At the HISS level, an intact Al-O bond near the interface of amorphous Al2O3 on single-layer MoS2 (2.1 Å into the amorphous Al2O3 from interface 1, total charge 0, reaction: among the atoms of Al-O + HF, a step that breaks Al-O, Al-O, Al-O and O-H and forms Al-O, Al-O and O-H) (remark: one path at one site in one model; may include a change elsewhere in the stack; not checked against measurements) shows a ΔE_IS vs. neutral site + HF(g) of 0.12 eV and a relative energy of the final state (zero: separated neutral site and HF gas molecule) of -0.24 eV.
At the HISS level, a regular bond between Si and O near the interface of amorphous SiO2 on β-phase Ga2O3(-201) (1.7 Å into the amorphous SiO2 from interface 1, total charge 0, reaction: Si-O + HF → Si-F + H-O) (remark: one path at one site in one model; the bonds that change differ from those named; an end point may not be fully relaxed; the reactants have a lower arrangement; not checked against measurements) shows a ΔE_IS vs. neutral site + HF(g) of 0.04 eV.
At the r²SCAN level, model 3 of an O vacancy near the interface of SiO2 on polar 4H-SiC faces (0.6 Å into the amorphous SiO2 from interface 2, the C face, (000-1), of 4H-SiC against SiO2, total charge 0, reaction: Si-C + HF → Si-F + H-C) (remark: one path at one site in one model; may include a change elsewhere in the stack; not checked against measurements) shows a ΔE_IS vs. neutral site + HF(g) of -0.12 eV, a ΔE_TS vs. neutral site + HF(g) of 2.38 eV and a relative energy of the final state (zero: separated neutral site and HF gas molecule) of -0.96 eV.
According to HISS, V_O near the interface of orthorhombic Hf0.5Zr0.5O2 with its (100) face on amorphous SiO2 (1.8 Å into the amorphous SiO2 from interface 1, total charge 0, reaction: Si-Si + HF → Si-F + H-Si) (remark: one path at one site in one model; an end point may not be fully relaxed; may include a change elsewhere in the stack; not checked against measurements) has a ΔE_IS vs. neutral site + HF(g) of -0.31 eV and a ΔE_TS vs. neutral site + HF(g) of 1.51 eV.